Relaxed structures from a DFT study of these cases:
- an O vacancy with added F near the interface of amorphous SiO2 on amorphous InGaZnO4
- an O vacancy near the interface of amorphous SiO2 on amorphous InGaZnO4

They can include metastable forms and reference structures, such as a clean host or a free molecule. Learned potentials proposed many of the starting structures, and made any amorphous part.

A periodic cell (FGa20In20O149Si35Zn20, charge -1), relaxed in r2SCAN:
245
Lattice="11 0 0 0 11 0 0 0 26.3236" pbc="T T T"
O 7.528 9.926 0.019
O 6.529 4.476 0.135
Si 9.191 10.007 0.155
O 6.889 1.793 0.316
O 0.874 7.703 0.41
O 9.766 0.437 0.544
O 4.491 2.811 0.525
Zn 8.868 2.059 0.623
Ga 6.267 0.117 0.701
O 1.849 2.717 0.713
Zn 0.099 5.829 0.692
In 5.349 6.254 0.671
F 3.364 7.549 0.705
O 2.109 10.61 0.837
O 9.174 6.011 1.172
O 9.626 8.974 1.345
O 6.327 7.828 1.721
Zn 3.312 3.639 1.8
In 1.515 1.093 2.051
Ga 0.397 8.62 2.1
O 8.957 3.164 2.207
O 0.77 4.914 2.269
In 8.335 7.489 2.297
O 4.353 5.334 2.395
O 6.287 10.891 2.526
Zn 5.208 9.108 2.763
Ga 10.537 3.707 2.929
O 2.014 8.106 2.994
O 0.613 10.301 3.11
O 3.053 2.257 3.231
O 5.96 2.874 3.159
O 3.75 10.402 3.174
O 10.397 7.439 3.277
O 0.341 2.115 3.413
Zn 7.784 2.423 3.522
Zn 3.453 6.874 3.519
Ga 5.618 4.61 3.65
In 4.888 1.108 3.678
O 7.122 5.681 3.917
Zn 0.63 6.025 3.962
Ga 2.255 9.717 3.957
O 7.923 8.62 4.08
O 4.946 7.894 4.314
Zn 7.278 10.393 4.259
O 8.524 0.847 4.44
O 10.252 4.532 4.612
In 10.676 0.596 4.707
O 2.333 6.095 4.901
Ga 2.566 2.205 5.048
Zn 6.682 7.297 5.065
In 9.77 8.278 5.077
O 1.872 0.518 5.23
O 4.839 4.728 5.35
O 5.671 10.799 5.351
In 8.367 4.948 5.517
O 4.387 2.08 5.617
O 7.294 3.141 5.612
O 2.62 8.995 5.65
Zn 4.719 9.004 5.941
O 10.772 9.854 5.878
O 1.929 3.551 6.146
O 8.542 6.93 6.143
O 0.144 7.006 6.149
Ga 3.191 5.002 6.193
Zn 10.944 3.686 6.336
O 10.263 1.857 6.375
In 8.114 1.378 6.537
Ga 1.867 7.515 6.469
Ga 5.614 3.489 6.617
Ga 4.722 0.7 6.908
O 6.158 7.864 6.972
O 8.229 10.356 7.109
In 1.99 10.48 7.167
O 9.51 4.733 7.386
O 3.001 6.381 7.396
O 6.132 1.678 7.619
O 6.642 4.852 7.629
Ga 9.996 6.625 7.6
O 4.265 10.025 7.578
Zn 10.08 9.875 7.729
O 3.002 1.226 7.781
O 4.064 3.917 7.796
Ga 7.526 8.795 7.802
O 1.605 8.615 8.172
Ga 2.545 2.885 8.323
Zn 10.476 1.703 8.417
Zn 5.738 6.537 8.399
O 9.24 8.183 8.389
O 0.412 0.031 8.505
O 8.576 2.205 8.473
Ga 7.988 3.978 8.616
O 0.711 3.246 8.679
O 0.366 6.167 8.836
In 2.334 6.92 9.363
Ga 6.597 1.398 9.476
O 4.392 7.576 9.502
O 6.855 9.192 9.481
Ga 10.846 4.613 9.623
Zn 4.832 4.049 9.745
In 4.727 9.59 9.665
O 6.607 3.255 9.894
O 5.026 0.596 10.04
O 9 4.782 9.972
Zn 1 9.594 9.969
O 3.167 2.916 10.149
O 6.389 6.134 10.403
O 3.57 5.47 10.537
O 7.743 0.707 10.758
In 8.4 9.636 10.78
O 2.83 10.068 10.779
O 10.376 10.277 10.845
In 3.238 1.066 11.076
O 1.453 7.924 11.07
Ga 8.011 5.81 11.21
O 0.614 4.893 11.294
Ga 4.843 6.686 11.287
O 9.87 2.442 11.397
Zn 2.432 4.169 11.461
O 9.066 7.242 11.638
In 7.827 2.63 11.741
Ga 10.683 0.831 11.824
O 1.366 1.565 12.013
O 4.813 8.441 12.039
In 0.202 6.846 12.314
O 5.811 2.479 12.375
Zn 10.655 3.776 12.585
O 7.694 4.595 12.56
In 2.757 8.874 12.707
O 7.639 9.456 12.712
O 4.665 5.681 13.044
O 3.696 1.102 13.153
O 10.016 0.01 13.407
O 2.562 4.12 13.414
O 2.267 6.813 13.364
Zn 8.588 7.905 13.476
Ga 5.835 9.177 13.469
Zn 8.01 0.182 13.632
Si 5.224 1.514 13.573
O 10.324 5.445 13.624
O 6.042 0.104 13.653
O 10.478 8.339 13.688
O 1.447 10.089 13.783
In 6.068 4.195 13.886
Si 3.21 5.581 13.853
In 1.991 2.039 14.037
O 8.322 2.075 13.976
O 10.951 2.671 14.141
Si 10.907 9.831 14.151
O 6.771 7.781 14.38
O 4.186 9.207 14.496
O 5.253 2.51 14.821
Si 9.552 2.525 14.958
Si 9.85 5.43 15.169
O 3.507 5.617 15.447
O 8.75 6.621 15.395
O 9.177 4.004 15.529
O 6.423 5.326 15.507
Si 7.106 6.74 15.599
O 10.405 9.983 15.707
O 2.145 2.03 16.029
Si 4.167 9.72 16.047
O 0.132 5.693 16.106
O 9.824 1.525 16.196
O 5.448 10.683 16.253
O 2.842 10.53 16.462
O 7.96 10.806 16.49
Si 9.57 10.996 16.65
Si 3.687 5.145 16.989
O 6.769 7.422 17.025
O 4.456 3.75 17.065
O 4.353 8.508 17.089
Si 6.574 0.239 17.247
Si 2.561 0.984 17.153
O 6.386 1.835 17.479
O 2.194 5.034 17.627
Si 0.672 5.572 17.611
O 4.568 6.139 17.926
Si 5.379 7.527 17.856
O 3.866 1.427 18.027
Si 5.014 2.566 17.984
O 10.003 10.756 18.182
O 1.401 0.798 18.262
O 0.62 7.065 18.251
O 10.707 4.601 18.476
O 6.513 10.541 18.702
Si 0.012 0.696 19.041
O 10.259 2.111 19.168
O 5.832 8.083 19.318
O 5.316 3.186 19.461
O 2.634 8.165 19.593
Si 10.443 3.601 19.716
Si 1.169 7.474 19.703
Si 5.956 9.613 19.89
O 4.433 9.978 20.334
O 0.266 0.118 20.521
O 3.129 4.224 20.529
O 0.187 8.512 20.458
O 9.123 4.016 20.556
O 1.286 6.145 20.602
O 0.685 3.613 20.747
Si 4.702 3.958 20.728
Si 3.371 8.884 20.854
O 5.353 5.429 20.976
Si 1.753 4.724 21.18
O 6.872 9.801 21.196
Si 0.636 9.795 21.357
O 4.054 7.712 21.747
O 2.221 9.664 21.683
O 4.893 3.078 22.066
Si 8.801 4.057 22.138
Si 5.028 6.491 22.157
O 7.482 3.21 22.466
O 6.178 0.927 22.644
O 8.58 5.588 22.582
O 6.44 7.09 22.613
Si 6.853 10.463 22.7
O 1.853 4.922 22.783
O 10.896 9.83 22.774
Si 6.113 2.495 22.949
O 8.889 8.158 22.857
O 10.067 3.553 23.001
O 8.416 10.701 23.12
Si 7.935 6.913 23.191
O 4.309 5.695 23.4
Si 9.482 9.54 23.471
O 6.086 9.556 23.754
Si 2.861 5.248 23.999
O 5.831 2.838 24.496
Si 10.476 3.566 24.571
O 0.716 2.544 24.716
O 7.777 6.807 24.805
O 2.936 3.903 24.904
O 2.36 6.525 24.898
O 2.876 1.072 25.115
O 9.738 9.43 25.057
O 10.697 5.051 25.224
O 2.697 9.202 25.171
Si 2.179 2.532 25.449
O 9.083 3.15 25.355
In 6.122 8.397 25.397
In 8.457 5.125 25.843
Si 2.236 7.813 25.868
Si 3.122 10.648 25.922
Si 5.876 2.991 26.115
O 4.718 10.434 26.284

A periodic cell (FGa20In20O149Si35Zn20, net moment 1 μB), relaxed in r2SCAN:
245
Lattice="11 0 0 0 11 0 0 0 26.3236" pbc="T T T"
Si 9.388 10.121 0.116
F 3.923 7.271 0.231
O 7.699 10.077 0.178
O 9.904 0.575 0.427
O 6.796 1.906 0.394
O 1.312 7.541 0.461
Zn 8.906 2.143 0.604
O 4.733 3.748 0.564
Zn 0.395 5.726 0.645
O 2.206 2.545 0.72
Ga 6.292 0.196 0.752
O 2.226 10.51 0.799
O 9.493 6.011 0.974
In 5.6 5.701 1.097
O 6.577 7.535 1.06
O 9.97 9.046 1.202
In 8.614 7.551 1.934
Zn 2.975 3.892 2.008
Ga 0.793 8.667 1.994
In 1.896 1.012 2.193
O 9.021 3.222 2.189
O 1.026 4.732 2.232
O 6.03 10.776 2.489
O 4.254 5.357 2.693
Zn 4.609 9.349 2.727
O 2.587 8.404 2.833
Ga 10.658 3.595 2.893
O 10.823 7.429 3.12
O 0.698 10.248 3.123
O 5.962 2.808 3.171
O 0.426 1.997 3.319
O 3.492 10.877 3.343
O 3.112 2.508 3.45
Zn 7.823 2.464 3.466
Zn 3.591 6.959 3.729
O 8.091 8.533 3.688
Ga 5.505 4.459 3.828
O 6.964 5.601 3.849
Zn 7.367 10.282 3.888
In 4.998 1.174 4.031
Zn 0.721 5.896 3.982
O 8.524 0.816 4.243
Ga 2.201 9.821 4.156
O 5.071 8.173 4.25
O 10.319 4.496 4.529
In 10.613 0.598 4.662
In 9.867 8.171 4.846
Zn 6.767 7.37 4.873
O 2.37 6.117 4.952
Ga 2.524 2.197 5.186
O 6.113 10.851 5.293
O 1.722 0.543 5.394
In 8.354 4.918 5.374
O 4.734 4.581 5.483
O 7.238 3.14 5.583
O 2.623 8.988 5.71
O 10.579 9.821 5.772
O 4.226 1.88 5.931
O 8.51 6.926 5.86
Zn 4.974 9.28 5.979
O 0.142 6.974 6.108
O 10.08 1.838 6.321
O 1.831 3.545 6.284
Ga 3.116 4.969 6.307
In 7.898 1.232 6.373
Zn 10.834 3.633 6.366
Ga 1.85 7.513 6.523
Ga 5.6 3.493 6.763
O 6.168 7.926 6.948
O 9.409 4.754 7.297
In 1.964 10.47 7.257
O 8.155 10.473 7.448
O 2.982 6.382 7.454
Ga 9.979 6.588 7.537
O 6.106 1.809 7.625
Zn 10.019 9.803 7.648
O 4.208 10.126 7.588
Ga 4.476 0.945 7.672
O 6.561 4.895 7.676
O 3.969 3.892 7.915
Ga 7.484 8.811 7.88
O 2.715 1.247 8.212
O 1.531 8.599 8.179
O 9.184 8.097 8.279
Zn 10.329 1.635 8.36
Zn 5.642 6.588 8.37
O 8.462 2.207 8.46
Ga 2.366 3.016 8.466
O 0.291 10.976 8.476
Ga 7.941 4.019 8.609
O 0.527 3.228 8.753
O 0.341 6.128 8.791
Ga 6.792 1.46 9.422
In 2.266 6.947 9.409
O 4.334 7.612 9.496
O 6.826 9.088 9.597
O 5.008 0.7 9.701
Ga 10.758 4.648 9.681
In 4.741 9.595 9.745
Zn 4.816 4.095 9.847
O 6.602 3.291 9.935
O 8.926 4.883 9.94
Zn 0.907 9.637 9.988
O 3.107 3.025 10.257
O 6.275 6.101 10.432
O 3.47 5.546 10.591
O 2.824 10.104 10.745
O 7.656 0.695 10.857
In 8.346 9.633 10.893
O 10.301 10.321 10.873
In 3.132 1.112 10.977
O 1.372 7.993 11.088
Ga 7.917 5.841 11.225
O 0.527 4.962 11.335
Ga 4.769 6.724 11.317
O 9.763 2.511 11.424
Zn 2.355 4.259 11.544
O 8.964 7.289 11.665
Ga 10.571 0.89 11.835
In 7.732 2.657 11.812
O 1.267 1.595 11.974
O 4.76 8.5 12.031
In 0.13 6.904 12.349
O 5.705 2.513 12.358
Zn 10.558 3.833 12.619
O 7.614 4.638 12.594
In 2.694 8.928 12.719
O 7.581 9.479 12.828
O 3.601 1.105 13.059
O 4.574 5.721 13.077
O 9.928 0.06 13.427
O 2.19 6.867 13.389
Si 5.105 1.532 13.538
O 2.461 4.169 13.474
Zn 8.514 7.898 13.542
Ga 5.762 9.195 13.509
O 5.934 0.133 13.647
Zn 7.913 0.21 13.734
O 10.244 5.498 13.652
O 10.408 8.393 13.702
O 1.376 10.162 13.754
In 5.956 4.215 13.896
Si 3.122 5.628 13.895
In 1.903 2.033 13.993
O 8.22 2.11 14.025
O 10.862 2.692 14.149
Si 10.843 9.888 14.147
O 6.642 7.741 14.38
O 4.089 9.21 14.5
O 5.094 2.525 14.789
Si 9.472 2.558 14.984
Si 9.77 5.465 15.196
O 8.659 6.654 15.406
O 6.366 5.292 15.538
O 3.436 5.664 15.484
O 9.109 4.037 15.556
Si 7.006 6.727 15.607
O 10.403 10.035 15.718
O 2.109 2.033 15.977
O 0.048 5.727 16.137
Si 4.073 9.698 16.06
O 9.744 1.563 16.226
O 5.401 10.601 16.248
O 7.924 10.776 16.431
O 2.767 10.533 16.485
Si 9.528 0.019 16.649
Si 3.613 5.13 17.006
O 6.664 7.415 17.027
Si 2.495 1.012 17.131
O 4.415 3.753 17.057
O 4.236 8.476 17.093
Si 6.538 0.198 17.202
O 6.341 1.796 17.367
O 2.114 4.961 17.624
Si 0.61 5.549 17.627
Si 4.993 2.537 17.918
Si 5.278 7.512 17.861
O 3.818 1.426 17.995
O 4.47 6.124 17.966
O 1.306 0.911 18.226
O 9.934 10.781 18.188
O 0.628 7.037 18.279
O 10.622 4.594 18.492
O 6.509 10.54 18.68
Si 10.948 0.72 19.045
O 10.133 2.1 19.273
O 5.767 8.086 19.307
O 5.4 3.108 19.393
O 2.674 8.148 19.601
Si 10.391 3.608 19.749
Si 1.228 7.42 19.715
Si 5.937 9.614 19.861
O 4.432 9.998 20.341
O 3.162 4.01 20.407
O 0.288 0.06 20.476
O 0.242 8.43 20.506
Si 4.745 3.869 20.641
O 1.423 6.068 20.566
O 0.696 3.564 20.691
O 9.153 4.128 20.681
O 5.285 5.387 20.857
Si 3.408 8.867 20.862
Si 1.837 4.607 21.082
O 6.853 9.776 21.177
Si 0.679 9.761 21.335
O 2.258 9.641 21.695
O 4.121 7.701 21.755
O 5.007 3.041 22.006
Si 5.081 6.437 22.067
Si 8.889 3.981 22.267
O 6.567 6.96 22.386
O 7.585 3.086 22.546
O 6.162 0.848 22.749
O 2.011 4.759 22.679
Si 6.864 10.395 22.688
O 8.983 8.082 22.8
O 10.938 9.83 22.753
Si 6.157 2.438 22.958
O 10.217 3.424 22.994
O 8.646 5.44 22.998
O 8.436 10.647 23.045
Si 7.95 6.911 23.175
O 4.45 5.623 23.356
Si 9.518 9.507 23.4
O 6.192 9.391 23.742
Si 2.994 5.104 23.897
O 5.799 2.819 24.493
Si 10.643 3.426 24.565
O 2.427 6.403 24.722
O 0.833 2.361 24.782
O 3.035 3.755 24.802
O 7.701 6.962 24.787
O 9.719 9.439 24.997
O 3.086 0.972 25.096
O 2.869 9.096 25.102
O 10.971 4.924 25.163
O 9.22 3.14 25.32
Si 2.327 2.406 25.427
In 8.769 5.255 25.559
In 6.455 8.572 25.559
Si 2.534 7.642 25.732
Si 3.24 10.527 25.879
Si 6.006 3.2 26.05
O 6.946 4.539 26.212
O 4.85 10.312 26.274

A periodic cell (FGa20In20O149Si35Zn20, net moment 1 μB), relaxed in r2SCAN:
245
Lattice="11 0 0 0 11 0 0 0 26.3236" pbc="T T T"
O 6.669 4.489 0.043
O 7.689 10.14 0.079
Si 9.361 10.12 0.175
O 7.003 1.858 0.338
O 1.004 7.718 0.403
O 4.607 2.892 0.517
O 10.002 0.529 0.566
F 3.562 7.67 0.605
Zn 8.99 2.119 0.651
O 1.948 2.707 0.696
Zn 0.165 5.829 0.669
Ga 6.336 0.244 0.784
In 5.318 5.994 0.762
O 2.261 10.636 0.817
O 9.21 6.104 0.989
O 6.316 7.867 1.297
O 9.726 9.038 1.333
Zn 3.361 3.556 1.846
In 1.464 1.066 1.984
Ga 0.48 8.595 2.095
O 8.95 3.192 2.243
In 8.403 7.526 2.171
O 0.754 4.906 2.261
O 4.33 5.25 2.503
O 6.294 10.847 2.55
Zn 5.192 9.113 2.701
Ga 10.549 3.693 2.95
O 2.073 8.096 2.993
O 0.66 10.287 3.075
O 3.04 2.197 3.244
O 5.952 2.803 3.167
O 10.426 7.409 3.214
O 3.763 10.383 3.177
O 0.328 2.079 3.38
Zn 7.789 2.391 3.534
Zn 3.464 6.847 3.561
In 4.879 1.061 3.734
Ga 5.62 4.519 3.726
O 7.104 5.627 3.867
O 7.903 8.576 3.928
Zn 0.636 5.993 3.981
Ga 2.272 9.717 3.977
O 5.011 7.881 4.202
Zn 7.29 10.345 4.321
O 8.523 0.815 4.431
O 10.274 4.51 4.626
In 10.679 0.576 4.699
O 2.337 6.065 4.918
Zn 6.701 7.254 5.027
In 9.754 8.236 5.008
Ga 2.555 2.169 5.06
O 1.87 0.472 5.243
O 4.837 4.697 5.397
O 5.673 10.757 5.368
In 8.37 4.914 5.487
O 4.373 2.043 5.641
O 7.279 3.12 5.609
O 2.659 8.95 5.646
O 10.758 9.803 5.807
Zn 4.731 8.977 5.923
O 8.508 6.913 6.045
O 1.917 3.521 6.144
O 0.129 6.983 6.112
Ga 3.178 4.967 6.226
O 10.26 1.829 6.367
Zn 10.938 3.663 6.378
In 8.116 1.365 6.545
Ga 1.854 7.49 6.472
Ga 5.61 3.469 6.67
Ga 4.704 0.683 6.947
O 6.139 7.844 6.94
O 8.216 10.31 7.01
In 2.005 10.445 7.189
O 9.482 4.734 7.363
O 2.99 6.361 7.408
O 6.125 1.665 7.63
O 6.627 4.845 7.639
Ga 9.994 6.601 7.576
O 4.254 10.004 7.588
Zn 10.073 9.825 7.664
O 2.979 1.209 7.804
O 4.042 3.893 7.818
Ga 7.499 8.789 7.784
O 1.567 8.586 8.147
O 9.212 8.147 8.323
Zn 10.463 1.671 8.43
Ga 2.523 2.867 8.352
Zn 5.705 6.532 8.399
O 8.574 2.207 8.466
O 0.377 10.986 8.475
Ga 7.97 3.974 8.628
O 0.68 3.234 8.672
O 0.359 6.139 8.808
In 2.306 6.917 9.371
Ga 6.554 1.399 9.502
O 4.367 7.578 9.501
O 6.847 9.218 9.458
Ga 10.824 4.608 9.634
In 4.706 9.585 9.693
Zn 4.806 4.052 9.78
O 6.584 3.254 9.896
O 4.983 0.596 10.044
O 8.978 4.806 9.962
Zn 0.951 9.601 9.981
O 3.135 2.917 10.169
O 6.356 6.14 10.405
O 3.54 5.474 10.544
O 7.708 0.716 10.766
In 8.36 9.653 10.809
O 2.787 10.069 10.775
O 10.334 10.306 10.847
In 3.195 1.063 11.092
O 1.404 7.93 11.061
Ga 7.982 5.822 11.211
O 0.58 4.909 11.3
Ga 4.812 6.692 11.299
O 9.834 2.462 11.402
Zn 2.396 4.178 11.471
O 9.024 7.265 11.642
Ga 10.637 0.848 11.846
In 7.792 2.631 11.765
O 1.323 1.577 12.019
O 4.777 8.459 12.035
In 0.161 6.869 12.329
O 5.768 2.486 12.371
Zn 10.613 3.801 12.594
O 7.658 4.606 12.557
In 2.715 8.887 12.715
O 7.595 9.472 12.733
O 4.624 5.696 13.049
O 3.654 1.111 13.16
O 9.969 0.022 13.425
O 2.519 4.133 13.417
O 2.227 6.828 13.364
Zn 8.542 7.918 13.49
Ga 5.783 9.194 13.486
Si 5.181 1.527 13.577
O 10.281 5.469 13.633
O 5.997 0.117 13.673
Zn 7.965 0.183 13.691
O 10.433 8.359 13.712
O 1.404 10.108 13.779
In 6.031 4.208 13.888
Si 3.168 5.593 13.858
In 1.946 2.055 14.039
O 8.274 2.088 13.978
O 10.902 2.69 14.145
Si 10.87 9.85 14.171
O 6.71 7.789 14.379
O 4.118 9.232 14.498
O 5.21 2.528 14.819
Si 9.501 2.551 14.959
Si 9.796 5.452 15.176
O 8.696 6.646 15.397
O 9.114 4.029 15.52
O 6.378 5.334 15.51
O 3.457 5.619 15.452
Si 7.049 6.753 15.6
O 10.4 10.025 15.736
O 2.117 2.055 16.024
O 0.071 5.694 16.127
Si 4.09 9.727 16.058
O 9.77 1.566 16.208
O 5.4 10.652 16.271
O 7.929 10.805 16.447
O 2.776 10.549 16.499
Si 9.535 0.034 16.657
Si 3.636 5.129 16.99
O 6.697 7.434 17.022
O 4.431 3.749 17.066
O 4.266 8.494 17.076
Si 6.547 0.221 17.229
Si 2.498 1.019 17.169
O 6.348 1.814 17.446
O 2.141 4.982 17.622
Si 0.635 5.565 17.622
Si 5.302 7.526 17.845
O 4.496 6.136 17.933
O 3.817 1.434 18.037
Si 4.986 2.55 17.965
O 0.648 7.068 18.241
O 9.925 10.845 18.207
O 1.308 0.919 18.265
O 10.651 4.642 18.523
O 6.535 10.532 18.695
Si 10.935 0.777 19.077
O 10.156 2.177 19.318
O 5.764 8.089 19.305
O 5.337 3.148 19.441
O 2.659 8.226 19.56
Si 1.222 7.482 19.678
Si 10.39 3.691 19.799
Si 5.949 9.611 19.871
O 4.448 10.029 20.343
O 0.215 8.488 20.448
O 0.232 0.117 20.518
O 3.123 4.071 20.542
O 1.427 6.154 20.566
Si 4.71 3.904 20.705
O 9.136 4.243 20.699
O 0.66 3.674 20.79
Si 3.382 8.926 20.837
O 5.273 5.416 20.904
Si 1.802 4.72 21.175
O 6.867 9.748 21.191
Si 0.638 9.791 21.328
O 4.069 7.744 21.725
O 2.224 9.694 21.665
O 4.991 3.058 22.052
Si 5.041 6.505 22.074
Si 8.82 4.034 22.271
O 7.59 3.023 22.444
O 6.522 7.05 22.385
O 6.15 0.826 22.711
O 10.897 9.781 22.749
Si 6.842 10.368 22.702
O 1.944 4.961 22.774
Si 6.172 2.413 22.933
O 10.153 3.542 23.021
O 8.957 8.026 22.985
O 8.438 5.412 23.108
O 8.402 10.591 23.131
Si 7.829 6.923 23.28
O 4.41 5.742 23.389
Si 9.516 9.48 23.484
O 6.114 9.387 23.743
Si 2.959 5.283 23.982
O 5.915 2.8 24.476
Si 10.597 3.57 24.58
O 0.841 2.554 24.703
O 3.043 3.937 24.891
O 2.465 6.562 24.884
O 7.48 6.956 24.885
O 3.034 1.109 25.098
O 2.798 9.249 25.119
O 9.81 9.483 25.072
O 10.805 5.078 25.189
Si 2.304 2.558 25.433
O 9.208 3.172 25.377
In 8.531 5.194 25.648
In 6.34 8.673 25.601
Si 2.346 7.86 25.835
Si 3.241 10.674 25.886
Si 5.982 3.015 26.077
O 4.87 10.434 26.251

A periodic cell (FGa20In20O149Si35Zn20, net moment 1 μB), relaxed in r2SCAN:
245
Lattice="11 0 0 0 11 0 0 0 26.3236" pbc="T T T"
O 7.614 10.017 0.054
Si 9.291 10.057 0.124
O 6.784 1.89 0.382
O 1.062 7.6 0.413
O 9.798 0.504 0.488
O 4.663 3.664 0.538
Zn 8.88 2.115 0.627
F 3.615 7.502 0.578
Ga 6.283 0.171 0.668
O 2.139 2.531 0.72
Zn 0.317 5.72 0.672
In 5.354 5.815 0.77
O 2.15 10.509 0.771
O 9.407 5.965 1.038
O 6.457 7.611 1.24
O 9.773 8.996 1.275
Zn 3.042 3.827 1.953
Ga 0.563 8.61 2.035
In 8.477 7.443 2.064
In 1.872 0.965 2.182
O 9.054 3.175 2.223
O 1.03 4.752 2.242
O 6.177 10.848 2.452
O 4.307 5.35 2.596
Zn 4.994 9.317 2.785
Ga 10.684 3.6 2.909
O 2.224 8.184 2.922
O 0.66 10.249 3.124
O 5.994 2.823 3.188
O 10.587 7.365 3.161
O 3.57 10.684 3.22
O 0.481 2.02 3.361
O 3.156 2.402 3.392
Zn 7.842 2.456 3.503
Zn 3.534 6.909 3.592
Ga 5.579 4.525 3.735
O 8.019 8.53 3.809
In 4.977 1.144 3.939
O 7.055 5.642 3.892
Zn 0.707 5.945 3.975
Ga 2.232 9.699 4.045
Zn 7.42 10.325 3.965
O 5.02 8.051 4.21
O 8.565 0.83 4.334
O 10.338 4.495 4.55
In 10.679 0.593 4.678
O 2.38 6.1 4.931
In 9.832 8.207 4.918
Zn 6.737 7.353 4.96
Ga 2.567 2.194 5.159
O 5.977 10.754 5.199
O 1.801 0.535 5.347
O 4.793 4.606 5.412
In 8.398 4.934 5.409
O 7.307 3.145 5.588
O 2.679 8.99 5.679
O 10.665 9.822 5.807
O 4.296 1.917 5.882
Zn 4.88 9.238 5.933
O 8.545 6.928 5.976
O 0.169 6.991 6.106
O 1.893 3.549 6.252
Ga 3.177 4.982 6.256
In 8.029 1.308 6.441
O 10.186 1.845 6.351
Zn 10.899 3.657 6.362
Ga 1.891 7.511 6.485
Ga 5.632 3.48 6.692
O 6.159 7.922 6.918
In 1.979 10.473 7.207
O 9.46 4.748 7.319
O 8.191 10.433 7.307
O 3.023 6.382 7.428
Ga 9.992 6.614 7.536
Ga 4.513 0.94 7.6
O 6.156 1.788 7.604
O 6.597 4.889 7.64
O 4.223 10.125 7.583
Zn 10.048 9.819 7.676
Ga 7.497 8.811 7.836
O 4.027 3.902 7.875
O 2.752 1.263 8.133
O 1.571 8.607 8.15
Zn 5.65 6.574 8.344
O 9.199 8.126 8.313
Zn 10.408 1.665 8.395
Ga 2.421 3.027 8.421
O 8.515 2.208 8.465
O 0.337 10.986 8.482
Ga 7.969 4.023 8.599
O 0.586 3.261 8.735
O 0.36 6.16 8.789
Ga 6.777 1.464 9.426
In 2.294 6.962 9.381
O 4.363 7.618 9.479
O 6.84 9.139 9.543
O 5.01 0.715 9.688
Ga 10.787 4.669 9.661
In 4.748 9.608 9.712
Zn 4.842 4.104 9.813
O 6.626 3.299 9.914
O 8.951 4.882 9.936
Zn 0.945 9.647 9.979
O 3.136 3.03 10.222
O 6.301 6.112 10.41
O 3.497 5.551 10.562
O 2.848 10.116 10.74
O 7.676 0.697 10.836
In 8.366 9.622 10.862
O 10.32 10.322 10.854
In 3.166 1.125 10.969
O 1.401 8 11.074
Ga 7.94 5.848 11.211
O 0.552 4.968 11.319
Ga 4.791 6.731 11.299
O 9.794 2.509 11.404
Zn 2.382 4.264 11.516
O 8.984 7.299 11.648
Ga 10.597 0.887 11.823
In 7.763 2.662 11.796
O 1.294 1.593 11.958
O 4.776 8.499 12.024
O 5.734 2.509 12.339
In 0.156 6.911 12.338
Zn 10.587 3.837 12.603
O 7.632 4.643 12.576
In 2.715 8.936 12.715
O 7.594 9.479 12.792
O 3.628 1.114 13.05
O 4.593 5.724 13.059
O 9.948 0.06 13.412
O 2.482 4.172 13.448
O 2.21 6.87 13.375
Si 5.135 1.538 13.527
Zn 8.532 7.908 13.529
Ga 5.779 9.201 13.501
O 5.959 0.136 13.643
O 10.266 5.503 13.639
Zn 7.935 0.21 13.693
O 10.425 8.395 13.694
O 1.39 10.162 13.756
In 5.981 4.225 13.884
Si 3.141 5.63 13.879
In 1.924 2.037 13.98
O 8.242 2.108 13.997
O 10.881 2.693 14.131
Si 10.856 9.89 14.147
O 6.671 7.764 14.38
O 4.109 9.226 14.495
O 5.128 2.535 14.774
Si 9.488 2.558 14.963
Si 9.786 5.465 15.183
O 8.678 6.657 15.396
O 9.115 4.038 15.526
O 6.377 5.311 15.523
O 3.447 5.663 15.469
Si 7.027 6.741 15.605
O 10.394 10.04 15.713
O 2.124 2.036 15.962
O 0.059 5.709 16.133
Si 4.089 9.711 16.06
O 9.753 1.567 16.209
O 5.408 10.624 16.261
O 2.775 10.536 16.481
O 7.925 10.791 16.465
Si 9.531 0.029 16.654
O 4.42 3.757 17.043
Si 3.624 5.139 16.997
O 6.683 7.422 17.027
Si 2.499 1.017 17.123
O 4.255 8.482 17.084
Si 6.537 0.213 17.232
O 6.34 1.812 17.404
O 2.128 4.977 17.623
Si 0.62 5.555 17.628
Si 4.982 2.553 17.931
Si 5.294 7.52 17.86
O 3.815 1.435 17.995
O 4.488 6.13 17.954
O 1.307 0.928 18.212
O 9.947 10.803 18.192
O 0.625 7.052 18.259
O 10.639 4.607 18.51
O 6.496 10.55 18.709
Si 10.96 0.743 19.05
O 10.152 2.124 19.284
O 5.771 8.091 19.31
O 5.343 3.138 19.408
O 2.657 8.153 19.601
Si 1.199 7.448 19.703
Si 10.398 3.631 19.774
Si 5.927 9.614 19.887
O 4.415 9.99 20.356
O 0.31 0.093 20.482
O 3.146 4.098 20.505
O 0.209 8.473 20.469
O 1.358 6.106 20.575
O 0.689 3.598 20.738
Si 4.728 3.889 20.681
O 9.146 4.141 20.692
O 5.327 5.384 20.905
Si 3.387 8.86 20.872
Si 1.796 4.674 21.145
O 6.831 9.764 21.212
Si 0.657 9.776 21.335
O 2.231 9.622 21.708
O 4.101 7.687 21.753
O 4.986 3.015 22.014
Si 5.064 6.437 22.104
Si 8.858 3.972 22.273
O 7.566 3.052 22.521
O 6.535 6.971 22.472
O 1.922 4.885 22.745
O 10.895 9.837 22.741
Si 6.822 10.361 22.738
O 6.137 0.826 22.787
O 8.979 8.053 22.836
Si 6.141 2.418 22.964
O 10.182 3.418 23.012
O 8.592 5.414 23.025
O 8.392 10.602 23.119
Si 7.936 6.897 23.228
O 4.396 5.622 23.371
Si 9.504 9.482 23.439
O 6.121 9.369 23.778
Si 2.949 5.134 23.955
O 5.797 2.833 24.492
Si 10.597 3.415 24.583
O 0.783 2.346 24.791
O 2.98 3.742 24.79
O 7.721 6.954 24.846
O 2.478 6.386 24.907
O 9.763 9.41 25.029
O 3.051 0.973 25.09
O 2.79 9.1 25.098
O 10.916 4.911 25.194
O 9.177 3.115 25.341
Si 2.281 2.396 25.427
In 8.716 5.218 25.611
In 6.314 8.46 25.579
Si 2.392 7.707 25.825
Si 3.187 10.527 25.876
Si 5.977 3.177 26.061
O 6.888 4.526 26.267
O 4.787 10.312 26.293
